First-principles data

NiPd3Sb12 (R-3) was studied in r²SCAN+rVV10, where its calculated VBM–CBM gap equals 0.0 eV.
Within r²SCAN+rVV10, ZrTe4 (P4/mcc) is found to have a modulus of rigidity of 24.5 GPa, a Young's modulus of elasticity of 58.2 GPa, a Poisson's ratio of 0.19, a density ρ of 6.34 g/cc, a bulk modulus (K) of 30.4 GPa and a universal anisotropic index of 0.62.
Within DFT (r2SCAN), Sc2SiP (No. 63) is found to have a CIELAB lightness of 72, a CIELAB a* of -2, a b* of 0.00 and a colour coordinate C* (CIELAB) of 2.
Within r²SCAN + spin-orbit coupling, zinc orthoborate (No. 2) is found to have a r²SCAN energy gap with spin-orbit interaction of 3.47 eV.
Sr3SeO6 (Cc) was studied in DFT (r2SCAN), where its electron effective mass m_n* (density of states) equals 0.63 m₀, its N_c at 300 K equals 1.3e+19 cm^-3, its CB1–CB2 separation equals 0.46 eV, its effective mass of a hole (m*_h) equals 25 m₀, its valence band DOS mass equals 8.5 m₀ and its effective density of states at the valence band edge at 300 K equals 6.2e+20 cm^-3.
Within DFT (r2SCAN), ScMgIn2 (Cmcm) is found to have a DOS at E_F of 0.34 per eV per atom.
Y3Mg4Au4 (No. 71) was studied in DFT (r2SCAN), where its ρλ product along the least favorable axis equals 21.4 ×10⁻¹⁶ Ω m².
KRhIO6 (No. 149) was studied in DFT (r2SCAN), where its net magnetic moment μ equals 0.1 μB/atom.